Calculated properties

InGaSe2 in R3m by PBE+D3 => shear modulus (Hill average) 17.73 GPa, Young's modulus (Hill average) 44.40 GPa, elastic constant C11 74.98 GPa, elastic constant C12 21.33 GPa, elastic constant C13 12.49 GPa